Relaxed structures from a DFT study of In on B's site in Al7BN8 (Cm)

They can include metastable forms and reference structures, such as a clean host or a free molecule. Learned potentials proposed many of the starting structures, and made any amorphous part.

A periodic cell (Al105B14InN120, charge -3, atomic moments summing to 0.4 μB), relaxed in r2SCAN:
240
Lattice="9.7746 -9.1373 5.2844 -9.7746 -9.1373 -5.2844 4.8652 -9.1373 -10.5552" pbc="T T T"
Al -4.907 -18.263 -15.82
N -1.722 -20.028 -13.261
N -1.709 -16.488 -13.28
Al -4.941 -16.681 -13.152
Al 0.042 -22.877 -13.147
Al 0.064 -13.676 -13.135
N 0.829 -21.356 -12.283
In -2.37 -18.257 -12.286
N 0.573 -18.27 -12.272
N -4.255 -15.223 -12.252
N 0.852 -15.19 -12.281
Al -2.414 -15.107 -12.255
N 2.981 -21.328 -10.688
N 3.003 -15.216 -10.682
N -1.907 -12.169 -10.675
Al -0.018 -12.179 -10.559
N 3.112 -24.366 -10.549
Al 0.101 -21.323 -10.536
Al 4.872 -21.335 -10.545
Al 0.066 -18.274 -10.457
N 3.095 -18.28 -10.529
Al -4.979 -15.234 -10.496
N -1.757 -15.236 -10.527
Al 0.124 -15.225 -10.534
N 3.108 -12.173 -10.53
N -1.778 -18.284 -10.256
Al 2.462 -22.869 -9.665
N 5.476 -16.732 -9.652
N -4.262 -13.716 -9.653
N 5.491 -13.722 -9.653
N 5.494 -25.894 -9.624
N 5.499 -22.829 -9.625
N 0.642 -19.81 -9.608
Al 2.506 -19.789 -9.625
N 5.464 -19.834 -9.617
N -4.271 -16.754 -9.647
Al 2.524 -16.762 -9.637
N 0.658 -16.739 -9.613
Al -2.403 -13.727 -9.635
N 0.612 -13.674 -9.639
Al 2.493 -13.675 -9.649
N 0.58 -10.679 -9.643
Al 2.449 -10.688 -9.648
N 5.478 -10.631 -9.618
Al -2.41 -16.686 -9.535
N 3.024 -22.933 -7.862
Al 9.828 -19.799 -7.853
Al 4.956 -16.766 -7.868
N 7.906 -16.65 -7.857
Al 9.817 -16.744 -7.865
N 7.903 -13.904 -7.852
Al -4.923 -13.77 -7.896
Al 0.071 -13.72 -7.857
Al 4.946 -13.704 -7.876
Al -4.827 -10.686 -7.864
Al 4.839 -10.712 -7.867
Al 0.057 -10.647 -7.853
N 2.957 -7.475 -7.872
Al 4.931 -22.848 -7.845
N 7.919 -22.634 -7.781
N 7.913 -19.907 -7.778
Al 0.065 -19.821 -7.832
Al 4.941 -19.788 -7.835
N 3.032 -19.674 -7.778
N 3.046 -16.877 -7.795
Al 0.082 -16.729 -7.84
N -1.83 -13.834 -7.801
N 3.031 -13.589 -7.81
N 2.958 -10.815 -7.801
N -6.735 -10.706 -7.807
N -1.854 -10.575 -7.804
N -1.828 -16.578 -7.733
B 7.34 -15.247 -7.062
N 0.653 -21.334 -6.985
Al 2.491 -21.346 -6.96
N 5.697 -21.312 -7.007
B 7.341 -21.294 -6.995
N 10.433 -21.306 -6.99
N 0.821 -18.274 -7.009
B 2.456 -18.284 -6.986
N 5.534 -18.27 -6.991
Al 7.373 -18.254 -6.98
N 10.577 -18.272 -7.011
N -4.02 -15.228 -6.997
B -2.425 -15.231 -6.976
N 0.673 -15.221 -6.978
Al 2.513 -15.23 -6.977
N 5.677 -15.234 -7.045
N 10.413 -15.241 -6.99
Al 7.377 -12.314 -6.988
N -4.249 -12.223 -7.03
Al -2.411 -12.211 -6.997
N 0.806 -12.19 -7.012
B 2.423 -12.17 -7.004
N 5.531 -12.187 -7.002
B -7.32 -12.145 -6.998
N -4.077 -9.157 -7.017
B -2.422 -9.16 -6.997
N 0.652 -9.131 -7.007
Al 2.499 -9.107 -6.961
N 5.286 -9.132 -7.013
N 2.926 -6.097 -5.607
N 7.832 -15.236 -5.544
N 2.982 -18.28 -5.399
N 12.739 -18.278 -5.395
N -1.886 -15.22 -5.359
N -6.793 -12.169 -5.43
N 2.972 -12.167 -5.404
N -1.873 -9.158 -5.39
Al 0.127 -18.274 -5.251
Al 4.886 -18.268 -5.269
Al 9.858 -18.274 -5.262
Al 0.004 -15.228 -5.264
N 3.145 -15.227 -5.252
Al 5.032 -15.225 -5.266
Al 9.708 -15.228 -5.269
Al -4.892 -12.191 -5.312
N -1.754 -12.203 -5.268
Al 0.117 -12.194 -5.259
Al 4.881 -12.181 -5.272
Al -4.74 -9.139 -5.265
Al 0.029 -9.127 -5.276
Al 0.142 -6.082 -5.274
N 3.127 -21.36 -5.233
Al 4.999 -21.322 -5.248
N 7.992 -18.244 -5.246
N 7.994 -12.207 -5.238
N -6.635 -9.12 -5.23
N 3.033 -9.095 -5.19
Al 4.881 -9.134 -5.198
Al 2.502 -19.852 -4.355
N 5.494 -19.768 -4.358
Al 7.373 -19.749 -4.358
Al -2.393 -16.775 -4.361
N 5.501 -16.769 -4.359
N 0.627 -16.729 -4.351
Al 2.511 -16.723 -4.363
N 10.345 -16.735 -4.379
Al 12.212 -16.721 -4.396
N -4.281 -13.682 -4.363
Al -2.4 -13.675 -4.364
N 0.628 -13.731 -4.354
Al 2.509 -13.727 -4.372
N 5.506 -13.678 -4.359
N 10.361 -13.728 -4.368
Al -7.273 -10.68 -4.426
N -4.225 -10.693 -4.403
Al -2.357 -10.696 -4.391
Al -7.263 -7.559 -4.445
N -4.206 -7.586 -4.406
Al -2.33 -7.581 -4.411
N 0.599 -7.622 -4.353
N 0.626 -4.549 -4.36
N 0.615 -19.814 -4.349
Al 7.404 -16.704 -4.324
Al 7.41 -13.764 -4.311
N 0.582 -10.654 -4.347
N 5.481 -10.682 -4.346
Al 2.46 -10.618 -4.335
Al 2.52 -7.508 -4.269
Al 2.546 -4.664 -4.304
Al 7.368 -10.745 -4.247
Al 0.079 -16.755 -2.575
Al 9.795 -16.755 -2.592
Al 4.983 -16.742 -2.579
Al 0.074 -13.702 -2.583
Al 4.981 -13.702 -2.578
Al 9.788 -13.698 -2.587
Al -4.724 -10.723 -2.628
Al 0.047 -10.692 -2.569
Al 4.93 -10.63 -2.559
Al 0.096 -7.613 -2.574
Al 4.835 -7.552 -2.601
Al -4.709 -7.542 -2.632
Al 0.116 -4.574 -2.584
N 7.896 -17.007 -2.46
N -1.839 -16.876 -2.522
N 3.054 -16.607 -2.52
N 3.051 -13.838 -2.533
N -1.841 -13.587 -2.525
N -1.875 -10.794 -2.521
N 3.023 -10.614 -2.51
N -1.849 -7.491 -2.526
N -1.823 -4.691 -2.525
N 2.969 -4.234 -2.45
N 7.892 -13.438 -2.443
N 7.922 -10.774 -2.438
N 2.96 -7.97 -2.407
Al 2.582 -6.097 -1.907
Al 7.433 -15.223 -1.806
N 10.546 -15.222 -1.768
B 12.18 -15.231 -1.777
N 0.666 -18.253 -1.696
Al 2.514 -18.241 -1.696
Al -2.391 -15.232 -1.715
N 0.826 -15.223 -1.737
B 2.486 -15.205 -1.739
N 5.571 -15.221 -1.735
B -2.424 -12.205 -1.711
N 0.654 -12.202 -1.707
Al 2.5 -12.216 -1.694
N 5.688 -12.156 -1.712
B 7.352 -12.146 -1.675
N 0.769 -9.186 -1.718
B 2.435 -9.204 -1.694
Al -2.4 -9.134 -1.709
N 5.523 -9.098 -1.725
Al 7.362 -9.103 -1.685
B -2.397 -6.061 -1.717
N 0.695 -6.093 -1.738
Al -2.363 -3.041 -1.712
N 0.781 -3.005 -1.725
N 3.011 -15.19 -0.181
N 7.875 -12.163 -0.059
N 2.971 -9.189 -0.076
N 3.139 -6.101 -0.067
Al 0.121 -15.221 0.016
Al 4.924 -15.223 -0.022
N 8.03 -15.215 -0.024
N 3.132 -12.186 0.039
Al 5.013 -12.174 0.033
Al 9.784 -12.193 0.023
Al 0.116 -9.152 0.025
Al 4.869 -9.132 -0.007
N 8.023 -9.126 0.04
Al 0.042 -6.086 -0.032
Al 5.01 -6.095 0.003
Al 0.119 -3.035 0.018
Al 2.501 -7.587 0.849
Al 2.511 -4.614 0.842
Al 2.512 -13.674 0.921
N 5.507 -13.729 0.928
Al 7.405 -13.743 0.906
Al 2.488 -10.702 0.942
N 5.503 -10.625 0.929
Al 7.385 -10.616 0.931
N 5.505 -7.638 0.921
Al 9.85 -10.626 2.713
N 7.93 -10.514 2.772
B 7.349 -9.141 3.564

A periodic cell (Al105B14InN120, charge -3, atomic moments summing to 0.4 μB), relaxed in r2SCAN:
240
Lattice="9.7746 -9.1373 5.2844 -9.7746 -9.1373 -5.2844 4.8652 -9.1373 -10.5552" pbc="T T T"
Al -4.901 -18.263 -15.818
N -1.396 -15.54 -13.808
N -1.722 -20.089 -13.277
Al -4.912 -16.702 -13.151
Al -0.06 -13.764 -13.163
Al 0.039 -22.863 -13.134
In -2.373 -18.107 -12.421
N 0.835 -21.345 -12.279
N 0.556 -18.24 -12.296
N -4.235 -15.222 -12.271
N 0.888 -15.202 -12.262
Al -2.387 -15.04 -12.315
N 2.992 -21.333 -10.679
N 3.008 -15.223 -10.66
N -1.761 -15.23 -10.558
Al -0.041 -12.186 -10.572
N -1.933 -12.133 -10.613
N 3.123 -24.364 -10.55
Al 4.897 -21.354 -10.531
Al 0.104 -21.322 -10.536
Al 0.016 -18.273 -10.492
N 3.099 -18.28 -10.54
Al -4.935 -15.236 -10.543
Al 0.126 -15.23 -10.544
N 3.108 -12.186 -10.542
N -1.817 -18.298 -10.26
Al 2.482 -22.875 -9.654
N -4.282 -13.724 -9.652
Al 2.478 -13.678 -9.651
N 0.578 -10.684 -9.651
Al 2.447 -10.701 -9.663
N 5.494 -25.895 -9.629
N 5.523 -22.848 -9.616
N 0.634 -19.802 -9.626
Al 2.499 -19.785 -9.644
N 5.465 -19.833 -9.616
N 0.637 -16.753 -9.62
Al 2.502 -16.774 -9.645
N -4.298 -16.745 -9.641
Al -2.417 -16.695 -9.577
N 5.479 -16.738 -9.635
Al -2.407 -13.722 -9.65
N 0.597 -13.678 -9.638
N 5.492 -13.725 -9.635
N 5.475 -10.64 -9.624
Al 0.055 -19.824 -7.856
Al 4.935 -16.761 -7.857
Al 9.819 -16.751 -7.853
Al 0.054 -16.736 -7.857
Al -4.872 -13.732 -7.882
Al 0.049 -13.723 -7.865
Al 4.932 -13.711 -7.862
Al -4.834 -10.669 -7.854
Al 4.831 -10.734 -7.871
Al 0.073 -10.642 -7.86
N 3.029 -22.941 -7.831
Al 4.956 -22.832 -7.848
Al 4.922 -19.768 -7.839
N 7.898 -19.838 -7.775
Al 9.81 -19.824 -7.848
N 3.012 -19.666 -7.793
N 3.024 -16.882 -7.802
N 7.903 -16.629 -7.801
N 7.896 -13.928 -7.788
N -1.857 -13.833 -7.803
N 3.016 -13.6 -7.812
N 2.942 -10.852 -7.821
N -6.744 -10.741 -7.802
N -1.849 -10.526 -7.789
N 2.965 -7.447 -7.841
N 7.833 -22.443 -7.673
N -1.862 -16.586 -7.746
N 10.395 -21.35 -7.005
N 0.648 -21.328 -6.987
Al 2.492 -21.329 -6.97
N 5.642 -21.266 -6.984
B 7.307 -21.227 -6.971
N 0.793 -18.279 -7.021
B 2.435 -18.289 -7.003
N 5.516 -18.257 -6.981
N 10.571 -18.282 -7.007
Al 7.356 -18.241 -6.967
N -4.058 -15.229 -6.999
B -2.442 -15.237 -6.981
N 0.643 -15.229 -6.991
Al 2.481 -15.236 -6.994
N 5.682 -15.239 -7.015
B 7.333 -15.247 -7.023
N 10.413 -15.238 -6.991
Al 7.363 -12.298 -6.986
B -7.317 -12.174 -7.002
N -4.243 -12.202 -7.022
Al -2.404 -12.188 -6.996
N 0.783 -12.195 -7.017
B 2.407 -12.177 -7.02
N 5.516 -12.204 -6.99
N 5.167 -9.173 -6.998
N -4.059 -9.141 -7.027
B -2.42 -9.141 -6.997
N 0.69 -9.138 -7.004
Al 2.564 -9.132 -6.966
N 2.95 -6.095 -5.518
N 2.958 -18.285 -5.415
N 12.737 -18.277 -5.389
N -1.919 -15.225 -5.37
N 7.849 -15.234 -5.388
N -6.796 -12.186 -5.447
N 2.95 -12.174 -5.414
N -1.851 -9.146 -5.42
Al 0.105 -18.284 -5.262
Al 4.859 -18.267 -5.266
Al 9.865 -18.276 -5.256
Al -0.024 -15.231 -5.277
N 3.118 -15.233 -5.273
Al 4.997 -15.23 -5.256
Al 9.744 -15.23 -5.275
Al -4.896 -12.18 -5.3
N -1.763 -12.198 -5.269
Al 0.106 -12.192 -5.264
Al 4.851 -12.186 -5.272
Al -4.731 -9.139 -5.265
Al 0.044 -9.135 -5.282
Al 0.137 -6.082 -5.26
N 3.111 -21.336 -5.235
Al 4.985 -21.307 -5.238
N 7.992 -18.259 -5.24
N 7.993 -12.192 -5.244
Al 4.875 -9.151 -5.196
N -6.622 -9.11 -5.244
N 3.017 -9.123 -5.169
N 0.597 -19.82 -4.351
Al 2.481 -19.838 -4.353
Al -2.408 -16.789 -4.366
N 5.486 -16.77 -4.351
N 0.593 -16.736 -4.374
Al 2.476 -16.732 -4.393
N 10.356 -16.729 -4.366
Al 12.234 -16.713 -4.382
N -4.298 -13.68 -4.358
Al -2.414 -13.669 -4.365
N 0.599 -13.734 -4.373
Al 2.478 -13.73 -4.397
N 5.482 -13.684 -4.353
N 10.369 -13.735 -4.358
Al -7.268 -10.667 -4.418
N -4.217 -10.694 -4.404
Al -2.355 -10.684 -4.392
N -4.164 -7.626 -4.414
Al -2.327 -7.596 -4.385
Al -7.241 -7.517 -4.422
N 0.63 -4.546 -4.355
N 5.475 -19.755 -4.344
Al 7.359 -19.743 -4.332
Al 7.365 -16.773 -4.346
Al 7.361 -13.687 -4.349
N 0.575 -10.658 -4.34
N 5.458 -10.699 -4.336
Al 7.347 -10.734 -4.27
Al 2.45 -10.642 -4.323
N 0.6 -7.625 -4.345
Al 2.493 -7.571 -4.299
Al 2.523 -4.602 -4.336
Al -4.796 -7.474 -2.678
Al 0.056 -16.769 -2.592
Al 9.848 -16.767 -2.573
Al 4.945 -16.734 -2.567
N 3.028 -16.646 -2.588
N 3.024 -13.813 -2.59
Al 0.056 -13.696 -2.597
Al 4.941 -13.728 -2.564
Al 9.823 -13.697 -2.576
Al -4.752 -10.707 -2.629
Al 0.048 -10.687 -2.557
Al 4.925 -10.66 -2.554
Al 0.084 -7.613 -2.564
Al 4.887 -7.595 -2.583
Al 0.094 -4.579 -2.58
N -1.86 -16.887 -2.528
N 7.925 -16.875 -2.511
N -1.854 -13.581 -2.532
N 7.911 -13.592 -2.511
N -1.87 -10.781 -2.519
N 7.908 -10.836 -2.451
N 3.018 -10.591 -2.488
N -1.828 -7.499 -2.517
N -1.816 -4.694 -2.518
N 3.001 -4.323 -2.477
N 2.991 -7.882 -2.434
N 0.775 -15.229 -1.789
B 2.446 -15.21 -1.795
B 12.2 -15.23 -1.756
Al 2.545 -6.097 -1.799
N 0.653 -18.265 -1.705
Al 2.502 -18.244 -1.7
Al -2.383 -15.231 -1.714
N 5.526 -15.231 -1.685
Al 7.365 -15.233 -1.679
N 10.562 -15.22 -1.747
B -2.425 -12.2 -1.71
N 0.647 -12.204 -1.707
Al 2.493 -12.23 -1.672
N 5.695 -12.189 -1.718
B 7.335 -12.183 -1.683
N 0.798 -9.168 -1.719
B 2.443 -9.179 -1.692
Al -2.428 -9.119 -1.714
N 5.523 -9.127 -1.72
Al 7.363 -9.137 -1.701
B -2.409 -6.07 -1.701
N 0.685 -6.093 -1.721
Al -2.406 -3.067 -1.716
N 0.802 -3.029 -1.733
N 2.929 -15.217 -0.364
N 7.871 -12.194 -0.09
N 2.968 -9.18 -0.084
Al 0.153 -15.222 0.001
N 8.042 -15.218 0.028
Al 4.999 -12.199 0.039
Al 9.771 -12.195 0.02
Al 0.119 -9.154 0.025
Al 4.864 -9.149 0.002
N 8.003 -9.144 0.03
Al 0.032 -6.09 -0.007
N 3.128 -6.103 -0.011
Al 5 -6.096 0.021
Al 0.122 -3.044 0.015
Al 4.807 -15.251 0.075
N 3.125 -12.237 0.063
Al 7.372 -13.75 0.934
N 5.51 -13.723 0.923
Al 2.49 -10.731 0.945
N 5.492 -10.638 0.926
Al 7.37 -10.64 0.923
Al 2.498 -7.596 0.896
N 5.485 -7.645 0.924
Al 2.509 -4.604 0.891
Al 2.584 -13.81 1.002
Al 9.837 -10.642 2.716
N 7.917 -10.537 2.767
B 7.336 -9.148 3.563

A periodic cell (Al42B5InN48, charge -3, net moment 1 μB), relaxed in HSE06:
96
Lattice="9.7657 0 0.0055 4.8829 -9.1373 0.0027 -0.0177 0 -10.5579" pbc="T T T"
N 8.005 -9.133 -10.492
Al 5.033 -6.102 -10.549
Al 9.683 -6.124 -10.478
Al 4.886 -3.099 -10.532
N 8.009 -3.125 -10.486
Al 9.881 -3.079 -10.509
Al 0.015 -0.023 -10.526
Al 5.009 -0.036 -10.525
N 10.455 -7.649 -9.694
Al 12.288 -7.615 -9.689
Al 7.411 -7.533 -9.671
Al 2.492 -4.639 -9.652
Al 2.495 -1.563 -9.665
N 5.509 -1.585 -9.655
N 5.504 -7.642 -9.618
N 5.527 -4.585 -9.604
N 10.391 -4.604 -9.625
Al 7.367 -1.613 -9.629
N 10.364 -1.53 -9.596
Al 7.453 -4.684 -9.542
N 8.391 -6.417 -8.518
N 3.154 -1.82 -7.961
Al 4.872 -7.605 -7.852
Al 9.855 -7.49 -7.94
Al 9.712 -4.657 -7.872
Al 4.992 -1.562 -7.868
N 12.747 -7.483 -7.833
N 3.05 -4.789 -7.815
Al 4.957 -4.587 -7.837
N 7.797 -1.621 -7.769
Al 9.7 -1.619 -7.835
N 7.836 -4.194 -7.667
In 7.41 -9.003 -7.12
N 10.336 -9.097 -6.988
N 5.559 -6.118 -6.989
N 10.643 -6.078 -6.982
B 12.233 -6.105 -7.028
Al 7.402 -5.932 -7.032
Al 2.468 -3.204 -6.977
N 10.387 -3.108 -6.99
N 5.672 -3.042 -6.954
B 7.291 -2.976 -6.965
N 0.336 -0.061 -6.978
Al 12.244 -9.093 -6.942
N 12.764 -6.118 -5.502
Al 4.869 -6.122 -5.262
N 8.018 -6.109 -5.28
Al 9.914 -6.105 -5.251
Al 9.759 -3.071 -5.258
N 7.862 -3.003 -5.332
N 12.769 -9.116 -5.155
N 3.089 -3.1 -5.219
Al 4.967 -3.059 -5.229
Al 4.933 -0.002 -5.182
Al 9.752 -0.034 -5.189
N 3.086 -0.056 -4.993
N 5.498 -4.609 -4.362
Al 7.382 -4.59 -4.384
N 5.484 -7.633 -4.35
Al 7.377 -7.589 -4.31
N 10.4 -7.611 -4.303
Al 12.281 -7.553 -4.261
Al 2.522 -4.651 -4.306
N 10.387 -4.566 -4.332
Al 2.48 -1.624 -4.254
N 10.352 -1.568 -4.315
N 5.493 -1.546 -4.303
Al 7.355 -1.505 -4.284
Al 4.91 -7.636 -2.568
N 7.93 -4.702 -2.571
Al 4.913 -4.6 -2.588
Al 9.854 -4.607 -2.552
Al 9.851 -7.607 -2.534
N 7.923 -7.473 -2.51
N 3.016 -4.343 -2.452
Al 4.943 -1.579 -2.534
N 7.921 -1.456 -2.451
Al 9.832 -1.536 -2.529
N 12.784 -7.906 -2.405
N 3.03 -1.681 -2.43
N 5.692 -6.111 -1.765
B 7.353 -6.101 -1.77
Al 12.296 -6.113 -1.772
Al 7.398 -9.123 -1.683
N 10.438 -6.103 -1.663
B 2.484 -3.053 -1.673
N 5.551 -3.102 -1.697
Al 7.392 -3.122 -1.662
N 10.579 -3.056 -1.699
N 5.696 -0.05 -1.716
B 7.362 -0.07 -1.673
N 0.674 -0.009 -1.697
N 7.822 -6.081 -0.333
N 2.997 -3.081 -0.129
N 7.906 -0.073 -0.085
N 12.939 -6.11 -0.011

A periodic cell (Al42B5InN48, charge -4), relaxed in HSE06:
96
Lattice="9.7657 0 0.0055 4.8829 -9.1373 0.0027 -0.0177 0 -10.5579" pbc="T T T"
N 7.995 -9.13 -10.483
Al 9.703 -6.121 -10.51
Al 4.884 -3.105 -10.533
N 7.999 -3.133 -10.475
Al 9.87 -3.072 -10.508
Al 0.009 -0.02 -10.529
Al 4.997 -0.044 -10.522
N 10.445 -7.649 -9.703
Al 12.283 -7.615 -9.724
Al 7.41 -7.526 -9.677
Al 2.491 -4.639 -9.688
N 5.505 -7.639 -9.618
N 5.532 -4.592 -9.604
N 10.386 -4.603 -9.635
Al 2.49 -1.555 -9.644
N 5.502 -1.59 -9.644
Al 7.361 -1.622 -9.612
N 10.359 -1.526 -9.588
Al 7.46 -4.7 -9.535
N 8.369 -6.411 -8.514
Al 4.867 -7.599 -7.854
Al 9.84 -7.487 -7.949
N 12.745 -7.491 -7.874
N 3.048 -4.78 -7.857
Al 9.712 -4.654 -7.877
N 3.149 -1.813 -7.938
Al 4.988 -1.562 -7.857
Al 4.953 -4.592 -7.838
N 7.797 -1.619 -7.755
Al 9.699 -1.615 -7.828
N 7.838 -4.19 -7.658
In 7.411 -8.997 -7.104
B 12.235 -6.104 -7.066
N 10.338 -9.092 -6.989
N 5.554 -6.116 -6.979
N 10.633 -6.077 -7.007
Al 7.395 -5.927 -7.018
Al 2.473 -3.218 -6.967
N 10.39 -3.107 -6.991
B 7.296 -2.973 -6.952
N 0.334 -0.056 -6.977
Al 12.247 -9.076 -6.935
N 5.672 -3.042 -6.95
N 12.749 -6.12 -5.602
N 8.029 -6.11 -5.277
Al 9.935 -6.105 -5.257
Al 9.772 -3.076 -5.252
N 7.869 -2.998 -5.329
Al 9.829 -9.135 -5.173
Al 4.836 -6.123 -5.237
N 3.091 -3.125 -5.206
Al 4.966 -3.064 -5.222
Al 9.748 -0.029 -5.184
N 12.769 -9.094 -5.144
N 3.097 -0.064 -4.987
N 5.501 -7.64 -4.355
N 5.513 -4.605 -4.364
Al 7.39 -4.59 -4.377
Al 7.386 -7.592 -4.306
N 10.413 -7.609 -4.306
Al 2.559 -4.727 -4.262
N 10.4 -4.569 -4.335
N 10.354 -1.566 -4.314
N 5.496 -1.548 -4.3
Al 7.359 -1.493 -4.278
Al 12.317 -7.482 -4.221
Al 2.485 -1.638 -4.247
Al 4.86 -7.605 -2.584
N 7.947 -4.708 -2.568
Al 4.865 -4.633 -2.6
Al 9.878 -4.6 -2.555
Al 9.875 -7.615 -2.537
N 7.94 -7.472 -2.509
Al 4.935 -1.593 -2.53
Al 9.823 -1.523 -2.526
N 12.756 -7.997 -2.365
N 2.989 -4.25 -2.409
N 3.025 -1.645 -2.421
N 7.916 -1.493 -2.446
Al 12.337 -6.112 -1.879
N 5.716 -6.112 -1.761
B 7.365 -6.102 -1.773
N 5.547 -9.126 -1.698
Al 7.388 -9.102 -1.681
N 10.46 -6.103 -1.679
N 5.542 -3.123 -1.7
Al 7.384 -3.146 -1.659
B 2.483 -3.014 -1.659
N 10.563 -3.033 -1.689
N 5.681 -0.075 -1.704
B 7.357 -0.11 -1.66
N 7.841 -6.083 -0.337
N 12.939 -6.111 -0.054
N 2.995 -3.055 -0.108
N 7.901 -0.1 -0.065
Al 5.047 -6.103 -0.003

A periodic cell (Al42B5InN48, charge -3, net moment 1 μB), relaxed in DD-RSH-CAM with forces of up to 0.13 eV/Å left:
96
Lattice="9.7657 0 0.0055 4.8829 -9.1373 0.0027 -0.0177 0 -10.5579" pbc="T T T"
N 8.006 -9.132 -10.493
Al 5.028 -6.101 -10.549
Al 9.684 -6.123 -10.478
Al 4.886 -3.098 -10.533
N 8.009 -3.124 -10.487
Al 9.88 -3.078 -10.51
Al 0.016 -0.023 -10.527
Al 5.009 -0.035 -10.525
N 10.455 -7.648 -9.694
Al 12.286 -7.615 -9.688
Al 7.412 -7.529 -9.672
Al 2.489 -4.638 -9.652
Al 2.496 -1.564 -9.665
N 5.509 -1.584 -9.656
N 5.503 -7.64 -9.619
N 5.525 -4.586 -9.606
N 10.389 -4.602 -9.626
Al 7.366 -1.612 -9.631
N 10.365 -1.53 -9.596
Al 7.452 -4.683 -9.544
N 8.391 -6.42 -8.516
N 3.156 -1.826 -7.965
Al 4.872 -7.606 -7.852
Al 9.859 -7.485 -7.942
Al 9.713 -4.657 -7.873
Al 4.992 -1.565 -7.87
N 12.748 -7.486 -7.832
N 3.049 -4.789 -7.815
Al 4.955 -4.589 -7.839
N 7.797 -1.622 -7.772
Al 9.697 -1.617 -7.835
N 7.837 -4.197 -7.669
In 7.406 -9.02 -7.11
N 10.335 -9.098 -6.989
N 5.56 -6.116 -6.99
N 10.642 -6.078 -6.981
B 12.233 -6.105 -7.026
Al 7.403 -5.93 -7.034
Al 2.469 -3.205 -6.98
N 10.388 -3.105 -6.99
N 5.672 -3.043 -6.955
B 7.291 -2.981 -6.969
N 0.331 -0.062 -6.977
Al 12.244 -9.097 -6.942
N 12.766 -6.117 -5.499
Al 4.87 -6.121 -5.262
N 8.016 -6.107 -5.28
Al 9.76 -3.07 -5.258
N 7.864 -3.005 -5.331
N 12.768 -9.118 -5.155
Al 9.913 -6.104 -5.25
N 3.089 -3.098 -5.22
Al 4.968 -3.059 -5.23
Al 4.933 -0.002 -5.18
Al 9.748 -0.033 -5.19
N 3.09 -0.056 -4.984
N 5.498 -4.607 -4.362
Al 7.381 -4.589 -4.382
N 5.484 -7.634 -4.35
Al 7.378 -7.589 -4.309
N 10.4 -7.61 -4.303
Al 12.279 -7.556 -4.263
Al 2.521 -4.648 -4.308
N 10.388 -4.566 -4.333
Al 2.482 -1.622 -4.251
N 10.354 -1.566 -4.316
N 5.495 -1.547 -4.303
Al 7.354 -1.506 -4.287
Al 4.913 -7.637 -2.568
N 7.93 -4.7 -2.57
Al 4.916 -4.599 -2.587
Al 9.854 -4.607 -2.553
Al 9.851 -7.606 -2.535
N 7.922 -7.474 -2.51
N 3.017 -4.346 -2.453
Al 4.946 -1.578 -2.534
N 7.923 -1.457 -2.454
Al 9.833 -1.536 -2.53
N 12.785 -7.902 -2.407
N 3.032 -1.68 -2.43
N 5.69 -6.111 -1.763
B 7.354 -6.101 -1.764
Al 12.293 -6.113 -1.769
Al 7.397 -9.124 -1.682
N 10.437 -6.103 -1.665
B 2.486 -3.055 -1.673
N 5.552 -3.101 -1.697
Al 7.392 -3.12 -1.663
N 10.577 -3.056 -1.699
B 7.363 -0.068 -1.675
N 0.675 -0.009 -1.697
N 5.696 -0.049 -1.715
N 7.824 -6.08 -0.329
N 2.999 -3.081 -0.127
N 7.907 -0.072 -0.083
N 12.934 -6.11 -0.009
